- Cu adatom on bare GaN(101̄0), prior to any reaction with the substrate: r²SCAN+rVV10 (remark: this method missed its lab check) atomic binding energy to the surface, referenced to the atom in vacuum (positive if bound) 2.54 eV
- Ruddlesden-Popper Sr3Ti2O7 with 1 Pb for Sr in 2 formula units, stress-free, space group P1: DD-PBE0 on r²SCAN+rVV10 geometries (remark: not checked against measurements) computed bandgap 2.67 eV
- wurtzite Zn0.67Mg0.33O with uncompensated vacancies on 4.17% of the O sites, stress-free, one quasi-random Zn32Mg16O46 cell: LDA (remark: not checked against measurements) kt² 12.3 %
- heavily B-doped Si₃Ge (P-4m2) with 2.08% substitution on the Ge sublattice (2.5×10²⁰ cm⁻³), long-range-ordered alloy, regularly spaced neutral dopants, constrained to the pristine r2SCAN cell, no SO coupling: r²SCAN (remark: the same calculation in HSE06 missed its lab check) hole optical effective mass along c from the rigid bands of the pristine host at equal carrier density 0.314 m_e, optical (conductivity) effective mass of holes normal to the c axis (undoped host, RBA, same carrier density) 0.319 m_e
- CH₃ on the mixed aluminum/cobalt-terminated CoAl (110) surface: rev-vdW-DF2 (remark: this method missed its lab check) binding energy to the surface (negative if bound) -2.30 eV, reaction energy of formation from gaseous CH₄ and gaseous H₂ 0.16 eV
- zinc-blende GaP (F-43m), Co on Ga's site, in its lowest form at each charge: r²SCAN (remark: not checked against measurements) defect relaxation volume in charge state -1 at E_F = E_VBM -5.3 Å³, relaxation volume for q = -1, E_F at the CBM -2.2 Å³, strain derivative of the defect formation energy, dE_f/dε, for biaxial tension in the (001) plane, q = -1, E_F at the VBM 33 meV/%, formation energy change per unit tensile strain under [110] uniaxial stress, q = -1, E_F at the valence band maximum 16 meV/%
- gas-phase dissociative ionization e⁻ + ZnCl(iPr-amd) → Zn(iPr-amd)⁺ + Cl + 2 e⁻, iPr-amd: N,N'-diisopropylacetamidinato: B2GP-PLYP-D3(BJ)//ωB97X-D3(BJ) (remark: not checked against measurements) thermochemical threshold at 0 K 10.98 eV
- amorphous form of InGaZnO₄, O atom (bonded to 2 In and 2 Zn; 2.68 Å from the defect) at interstitial H (charge -1; as H on metal; nearest metals Zn at 1.7 Å, In at 1.8 Å, Zn at 2.8 Å, In at 2.8 Å and Ga at 2.9 Å): LAK on r²SCAN geometries (remark: such values missed their lab check; a learned potential made the glass; usually not the lowest form at this charge) ¹⁷O quadrupolar coupling constant C_Q 3.26 MHz
- gas-phase reaction Ti(C5Me5)H(OMe)2 → Ti(C5Me5)(OMe) + MeOH: ωB97M(2)//PBE0-D3(BJ) (remark: not checked against measurements) reaction enthalpy at 298 K 259.7 kJ/mol
- AlIn₃As₄ (P4̄3m), interstitial W, ordered alloy: HSE06 (remark: a lower state may be missing; this method missed its lab check on levels) ZPL of the conduction-band-to-defect transition (initial charge state +3) 0.60 eV, lattice relaxation energy for electron capture by the +3 charge state 0.38 eV
- c-elemental silicon, interstitial Mo, spin state with total moment 1 μB for defect charge +1 and 0 μB for defect charge 0: HISS (remark: such values missed their lab check) E_rel (q = +1, from the q = 0 geometry) 0.10 eV, HR factor, q = +1, starting at the q = 0 geometry 3.7, effective vibrational quantum ħΩ at charge +1 along the generalized coordinate Q between charge states +1 and 0 26 meV, E_rel (q = 0, from the q = +1 geometry) 0.09 eV, HR factor, q = 0, starting at the q = +1 geometry 3.4, effective vibrational quantum ħΩ at charge 0 along the generalized coordinate Q between charge states +1 and 0 28 meV
- carbon (Fd3̄m), PKA on the C sublattice, T = 0 K, 184 atoms, CN = 4 (C), initial velocity along [-1 -0.32 -0.49], 54° off the PKA→bonded neighbor vector, impact parameter b = 0.4 Å to C 2.9 Å ahead: r²SCAN molecular dynamics (remark: not checked against measurements) displacement threshold T_d for residual damage of any type 41.0 eV, threshold displacement energy for Frenkel pair formation (not necessarily involving the struck atom) 41.0 eV
- the transition state of the gas-phase silylation Rh(hfac)(CO)2 + Si2H6 → Rh(SiH3)(CO)2 + SiH3OC(CF3)(CHC(CF3)(O)), singlet path, step 1 of 2; hfac: hexafluoroacetylacetonate: ωB97X-D3(BJ) Si-O bond distance (bond that forms during the reaction) 2.93 Å, bond order (Mayer) of the Si–O bond formed on going from reactants to products 0.00
- amorphous In-Ga oxide (In:Ga = 2:1), In atom (neighbours O at 2.15, 2.16, 2.19, 2.20 and 2.32 Å; nearest metal In at 3.09 Å; 2.14 Å from the defect) with the most spin in its sphere at an O vacancy (charge +1; the missing O was bonded to 4 In; nearest metals In at 2.1 Å, In at 2.2 Å, In at 2.3 Å, In at 2.7 Å and Ga at 3.6 Å): r²SCAN (remark: not checked against measurements; a learned potential made the glass; this method's Ga and In couplings were 30 to 70% too small in two measured radicals; the isotropic part lacks core polarization; this form is never the stable one in HSE06) isotropic hyperfine parameter a for In-115 1916 MHz, principal value of A(¹¹⁵In) with the smallest magnitude 1848 MHz, middle eigenvalue of the In-115 hyperfine matrix (ordered by magnitude) 1850 MHz, A_max(¹¹⁵In) (hyperfine principal value of largest magnitude) 2051 MHz
- SiGe (F-43m) with Al on 6.25% of the Ge sites (1.5×10²¹ cm⁻³), ordered alloy, periodic array of neutral dopants, at the undoped r2SCAN lattice, no spin-orbit coupling: r²SCAN (remark: the same calculation in HSE06 missed its lab check) computed Δ(E_C − E_V) of the pristine host with the same density p of jellium-compensated holes 0.032 eV, optical mass of the pristine host at the same hole density with compensating jellium 0.349 m_e, bare plasma energy of the undoped host with the same number of holes in jellium 2.41 eV
- neutral Mo atom interacting with a neutral Re atom in vacuum, zero of energy at infinitely separated atoms, lowest electronic state obtained: scalar-relativistic r²SCAN (remark: not checked against measurements) two-body interaction energy at 0.35 Å separation 10528.0 eV, two-body interaction energy at 0.4 Å separation 7216.2 eV, two-body interaction energy at 0.45 Å separation 5040.1 eV, two-body interaction energy at 0.5 Å separation 3549.5 eV, two-body interaction energy at 0.6 Å separation 1886.9 eV, two-body interaction energy at 0.7 Å separation 1078.5 eV
- interstitial O₂ molecule in amorphous In-Ga-Zn oxide (In:Ga:Zn = 2:1:3), at the edge of a void, settling at charge 0 as a triplet O₂ molecule attached by a 2.63 Å O–In bond, the remaining O having zero metal coordination: HSE06 (remark: a learned potential made the glass; not checked against measurements, and a related check on crystals missed; one site in one model) effective correlation energy U 0.03 eV
- V_O + 2 H near the a-HfO₂/a-InGaZn₄O₇ interface, distance from interface 2 into the amorphous InGaZn₄O₇: 0.9 Å: r²SCAN (remark: one site in one model; a metastable level in HSE06; the glass itself may hold the carrier; a nearby site is lower; a lower state of another sort isn't counted; the same calculation in HSE06 missed its lab check) Fermi level above the amorphous InGaZn₄O₇ VBM at which charge states +1 and 0 have equal formation energy 0.75 eV
- reaction Mo((CH3)3CN)2(NH)* → Mo((CH3)3CN)(NH)* + (CH3)3CN* on Mo/N-terminated β-Mo2N(001): RPBE//rev-vdW-DF2 (remark: this method puts whole depositions too far uphill; the program warned about an electronic state) reaction energy relative to isolated adsorbed species, without coadsorbate interactions 0.00 eV
- wurtzite GaN with Er on 50% of the cation sites, stress-free, one quasi-random Ga24Er24N48 cell, uniform polarization reversal through the layered hexagonal structure: HSE06 on r²SCAN+rVV10 geometries (remark: not checked against measurements) switching barrier E_b 149.1 meV per formula unit
- (0001) face of 4H-SiC with a single OH on every outermost silicon, reaction O-H* + Ru(tmm)(CO)3 → O-Ru(CO)3(tmm·H)* (Ru(tmm)(CO)3 = tricarbonyl(trimethylenemethane)ruthenium), simulation cell cross-section 0.98 nm²: optB88-vdW//r²SCAN+rVV10 (remark: r2SCAN+rVV10 missed its lab check on barriers; on the hexagonally stacked one of this polytype's two terraces) energy barrier with respect to the adsorbed state 1.88 eV, ΔE_TS (vs. separated reactants) 1.29 eV
- substitutional fluorine impurity (F_O) in amorphous In-Ga-Zn-O of composition In:Ga:Zn = 1:1:4, mean value over the sites: r²SCAN (remark: a learned potential made the glass; not checked against measurements; some of its traps are shallow in r2SCAN, and may ionise in a larger cell) (+/-) thermodynamic transition level below the conduction band edge -0.93 eV
- bare C54-TiSi2(001) versus amorphous SiO2 with 4.1 OH per nm², initial uptake of dicarbonyl(cyclopentadienyl)(ethyl)ruthenium with no inhibitor, precursor at 10 Pa: transition-state theory on r²SCAN+rVV10 (no better than guessing on published processes) (remark: this method missed its lab check on sticking probabilities; first steps on ideal surfaces, not a film's selectivity; one patch of a glass that a learned potential made; the slab has a lower form; this approach missed its lab check on selectivity; uptake on SiO2 is rough; uptake on TiSi2(001) may be too high) log10(rate on TiSi₂(001) / rate on SiO₂) at 150 °C 6.3, log10(rate on TiSi₂(001) / rate on SiO₂) at 250 °C 6.1, log10(rate on TiSi₂(001) / rate on SiO₂) at 350 °C 5.9
- beta-Si3N4 (P63/m), Rh on Si's site, net spin 1 μB at charge -2 and 0 μB at charge -3, in a metastable form at charge -2: DD-r²SCAN (remark: one charge is never the lowest (negative U); the spin is unsure; a lower electronic state was found; such values missed their lab check) vertical emission energy for radiative electron capture at charge state -2 0.49 eV, optical ionization energy (vertical) for electron detrapping from charge -3 3.66 eV, vertical photoluminescence energy for hole capture at charge -3 3.29 eV, vertical absorption energy for exciting a valence band electron to the defect at charge -2 6.46 eV